Simulation summary

[DFT (PBEsol)] a 6-atom In cluster on bare β-Mo2N(001), lowest flat-lying form: minimum In-In interatomic distance in the cluster = 3.02 Å, distance to the nearest surface N atom = 2.44 Å, total Bader charge of the cluster = 0.18 e, μ_spin(cluster), Hirshfeld = 0.0 Bohr magnetons, adhesion energy of the cluster to the support, without cluster relaxation energy (positive = attractive) = 11.37 eV